Calculated properties

Task: estimate the r2SCAN meta-GGA result for GePt₈Sr₃ in No. 160.
Answer: mean Bader charge on strontium atoms 1.40 e, mean Bader charge on platinum atoms -0.58 e and mean Bader charge on germanium atoms 0.40 e

Task: estimate the r2SCAN meta-GGA result for BiInK₂O₄ in No. 10.
Answer: mean Bader charge on potassium atoms 0.82 e, mean Bader charge on bismuth atoms 1.80 e, mean Bader charge on indium atoms 1.86 e and mean Bader charge on oxygen atoms -1.33 e

Task: estimate the r2SCAN+rVV10 result for C₁₇H₁₀N₂O₄ in No. 2.
Answer: mean Bader charge on carbon atoms 0.37 e, mean Bader charge on hydrogen atoms 0.10 e, mean Bader charge on oxygen atoms -1.20 e and mean Bader charge on nitrogen atoms -1.27 e

Task: estimate the r2SCAN+rVV10 result for As₆Ca₃Ce₂Th in No. 12.
Answer: mean Bader charge on calcium atoms 1.44 e, mean Bader charge on cerium atoms 1.67 e, mean Bader charge on thorium atoms 2.00 e and mean Bader charge on arsenic atoms -1.61 e

Task: estimate the r2SCAN+rVV10 result for K₃NpS₈Sc₃ in No. 166.
Answer: mean Bader charge on potassium atoms 0.81 e, mean Bader charge on scandium atoms 1.89 e, mean Bader charge on neptunium atoms 2.02 e and mean Bader charge on sulfur atoms -1.27 e

Q: What does r2SCAN meta-GGA give for Ca₇N₂Sn₃ in No. 65?
A: The mean Bader charge on calcium atoms is 1.35 e, the mean Bader charge on tin atoms is -1.78 e and the mean Bader charge on nitrogen atoms is -2.05 e.

Q: What does r2SCAN meta-GGA give for O₆Ra₃Tl₂ in No. 139?
A: The mean Bader charge on thallium atoms is 1.42 e, the mean Bader charge on radium atoms is 1.60 e and the mean Bader charge on oxygen atoms is -1.27 e.

Task: estimate the r2SCAN meta-GGA result for As₄Mn₂Ti in No. 12.
Answer: mean Bader charge on titanium atoms 1.47 e, mean Bader charge on manganese atoms 0.79 e and mean Bader charge on arsenic atoms -0.76 e

Q: What does r2SCAN meta-GGA give for Ba2HoNbO6 in Fm-3m?
A: The mean Bader charge on barium atoms is 1.59 e, the mean Bader charge on holmium atoms is 2.16 e, the mean Bader charge on niobium atoms is 2.87 e and the mean Bader charge on oxygen atoms is -1.37 e.

Q: What does r2SCAN+rVV10 give for AgAmBr₆Fr₂ in No. 225?
A: The mean Bader charge on francium atoms is 0.87 e, the mean Bader charge on silver atoms is 0.57 e, the mean Bader charge on americium atoms is 1.83 e and the mean Bader charge on bromine atoms is -0.69 e.

Q: What does r2SCAN meta-GGA give for AlNi₈Y₃ in No. 160?
A: The mean Bader charge on yttrium atoms is 1.52 e, the mean Bader charge on nickel atoms is -0.66 e and the mean Bader charge on aluminum atoms is 0.71 e.

Q: What does r2SCAN meta-GGA give for Ag₂PtY in No. 139?
A: The mean Bader charge on yttrium atoms is 1.75 e, the mean Bader charge on platinum atoms is -1.22 e and the mean Bader charge on silver atoms is -0.26 e.

Task: estimate the r2SCAN meta-GGA result for ordered In₀.₇₅Ga₀.₂₅N in No. 8.
Answer: mean Bader charge on indium atoms 1.55 e, mean Bader charge on gallium atoms 1.63 e and mean Bader charge on nitrogen atoms -1.57 e

Q: What does r2SCAN meta-GGA give for ordered Hf₀.₅Zr₁.₅S₃ in No. 12?
A: The mean Bader charge on hafnium atoms is 2.07 e, the mean Bader charge on zirconium atoms is 1.90 e and the mean Bader charge on sulfur atoms is -1.30 e.

Task: estimate the r2SCAN meta-GGA result for InRuZr₂ in No. 10.
Answer: mean Bader charge on zirconium atoms 1.26 e, mean Bader charge on ruthenium atoms -1.65 e and mean Bader charge on indium atoms -0.87 e

Q: What does r2SCAN meta-GGA give for NbCo6Al5 in Cmmm?
A: The mean Bader charge on niobium atoms is 1.04 e, the mean Bader charge on cobalt atoms is -1.74 e and the mean Bader charge on aluminum atoms is 1.88 e.

Q: What does r2SCAN+rVV10 give for HfS₄Sr₂ in No. 11?
A: The mean Bader charge on strontium atoms is 1.57 e, the mean Bader charge on hafnium atoms is 2.06 e and the mean Bader charge on sulfur atoms is -1.30 e.

Q: What does r2SCAN meta-GGA give for AgIn₁₂Sr₂ in No. 125?
A: The mean Bader charge on strontium atoms is 1.39 e, the mean Bader charge on silver atoms is -0.57 e and the mean Bader charge on indium atoms is -0.18 e.

Q: What does r2SCAN+rVV10 give for C12H8Br2CuN2O5 in P-1?
A: The mean Bader charge on nitrogen atoms is -1.32 e, the mean Bader charge on hydrogen atoms is 0.26 e, the mean Bader charge on copper atoms is 1.21 e, the mean Bader charge on carbon atoms is 0.47 e, the mean Bader charge on oxygen atoms is -1.24 e and the mean Bader charge on bromine atoms is -0.04 e.

Q: What does r2SCAN+rVV10 give for CaGe3S4 in Pm?
A: The mean Bader charge on calcium atoms is 1.51 e, the mean Bader charge on germanium atoms is 0.83 e and the mean Bader charge on sulfur atoms is -1.00 e.

Q: What does r2SCAN meta-GGA give for GaMgScY in No. 216?
A: The mean Bader charge on yttrium atoms is 1.20 e, the mean Bader charge on scandium atoms is 1.20 e, the mean Bader charge on magnesium atoms is 0.24 e and the mean Bader charge on gallium atoms is -2.65 e.

Task: estimate the r2SCAN meta-GGA result for Ag₅Mg₆Sn in No. 71.
Answer: mean Bader charge on magnesium atoms 1.55 e, mean Bader charge on silver atoms -1.54 e and mean Bader charge on tin atoms -1.59 e

Q: What does r2SCAN meta-GGA give for CoGa₄LaPd₂ in No. 166?
A: The mean Bader charge on lanthanum atoms is 1.48 e, the mean Bader charge on cobalt atoms is -0.08 e, the mean Bader charge on palladium atoms is -0.91 e and the mean Bader charge on gallium atoms is 0.10 e.

Task: estimate the r2SCAN meta-GGA result for Ru2NbSn in I4/mmm.
Answer: mean Bader charge on ruthenium atoms -0.84 e, mean Bader charge on niobium atoms 1.29 e and mean Bader charge on tin atoms 0.38 e